{"compound": "VZr2HfS8", "space_group": "No. 38", "method": "PBEsol", "spin polarisation near the Fermi level [%]": 89.58, "largest spin moment on one atom [μB]": 1.189}
{"compound": "InGa", "space_group": "Aem2", "system": "+2.4% uniaxial strain along [001]", "method": "PBE", "density of states within about 0.2 eV of the Fermi level [states/eV per atom]": 0.251, "energy relative to the unstrained cell [meV/atom]": 1.712, "uniaxial stress, positive in tension [GPa]": 1.010}